Calculated properties

Li4CaMo3O12 in P2/c by r2SCAN => bulk modulus B 81 GPa
Li2Te·2H2O in Cmmm, (221) surface by r²SCAN+rVV10 => surface formation energy 0.42 J/m2
GaBe2LiSe4 in I-4 by DD-RSH-CAM with spin-orbit coupling => calculated Eg^dir − Eg (DD-RSH-CAM) 0.00 eV
GaZnIO6 in P42nm by r²SCAN+rVV10 => mean atomic volume 10.5 Å³/atom
FeMnSr3O6 in Cmcm by r²SCAN+U => net spin moment 0.00 μB/atom
PbTi2O6 in Pbcn by G0W0@r²SCAN => calculated fundamental band gap from G₀W₀ 3.29 eV
barium superoxide in P42/mnm by r2SCAN => mean atomic volume 16.7 Å³/atom
Ta3GaBa3Rb2O13 in Cmcm by r²SCAN+rVV10 => mean atomic volume 14.2 Å³/atom
B2SO6 in P21/c by r²SCAN+rVV10 => bulk modulus B 42 GPa
Ba3SbTe in P3m1 by r²SCAN+rVV10 (remark: the magnetic order is undecided) => largest atom-resolved magnetic moment 0.08 μB, magnetization 0.05 T
(100) Cd2MgTeSe2 surface in Cmc21 by r²SCAN+rVV10 => surface formation energy 0.42 J/m2
Co3Rh3Al2 in P4/mmm, (103) surface by r2SCAN => work function 4.66 eV
PdCs2I2Cl4 in I4/mmm by HSEsol => calculated Eg (direct) 1.93 eV, density ρ 4.40 g/cc, formation energy with respect to competing phases 3 meV per atom
Ta2SrN4 in Cmcm by r²SCAN+rVV10 => mean atomic volume 12.4 Å³/atom
TaHfO3N in P21 by r2SCAN => modulus of rigidity 119 GPa, elastic modulus (E) 306 GPa
(311) Pd6Mn2B surface in Fm-3m by r2SCAN => work function 4.47 eV
TiNb2Co2NiSi3 in Pnma by r2SCAN => modulus of rigidity 130 GPa, elastic modulus (E) 326 GPa
Ge2SiSe4Br4 in P2221, S_{Br} by the study of a defect (r²SCAN+rVV10, against HSE06's band edges, with one trapped carrier's self-interaction removed) => defect formation energy E_f (EF at midgap, most favorable chemical potentials) 1.07 eV
Li2NiHfO4 in P4122 by r²SCAN+U => calculated Eg (direct) 4.30 eV, calculated energy gap including spin-orbit interaction 4.26 eV
AuSbTe in P3m1 by r2SCAN => net spin moment 0.00 μB/atom
Ni8Y3Ge8 in P4/mmm by r2SCAN => density ρ 7.58 g/cc, formation energy with respect to competing phases 63 meV per atom, cohesive energy per atom 4.80 eV per atom, DOS at the Fermi level 0.50 per eV per atom
(110) CdSrGeS4 surface in Ama2, against: water by HSE06, as a correction to r²SCAN+rVV10 => HSE06 depth of the valence band maximum below the vacuum level 6.85 eV, EA (HSE06) 3.51 eV
(100) ZnCa2Sb2 surface in I-42d by r²SCAN+rVV10 => surface formation energy 0.75 J/m2
Ga5Li3N6 in Cm by HSE06 => calculated Eg 2.84 eV